Computed values

PBEsol+DMFT gives Fe2Al3Si (space group Fd-3m) a long-time d-shell moment in the paramagnet (maximum over sites) of 0.236 μ_B, a maximum equal-time d-shell moment of 1.643 μ_B and a quasiparticle mass enhancement of 1.314.
PBEsol+DMFT predicts that cubic perovskite LaTiO$_3$ (at 8 GPa) has a long-time d-shell moment in the paramagnet (maximum over sites) of 0.169 μ_B, a maximum equal-time d-shell moment of 1.317 μ_B and a quasiparticle mass enhancement of 1.295.
PBEsol+DMFT predicts that C$_{10}$H$_{10}$FeN$_4$O$_{10}$ (space group P$\bar{1}$) has a long-time d-shell moment in the paramagnet (maximum over sites) of 3.859 μ_B and a maximum equal-time d-shell moment of 3.880 μ_B.
PBEsol+DMFT gives the Mn-Re-Pt-Ni compound MnRePt$_6$Ni (space group Fmm2) a long-time d-shell moment in the paramagnet (maximum over sites) of 2.656 μ_B and a maximum equal-time d-shell moment of 3.112 μ_B.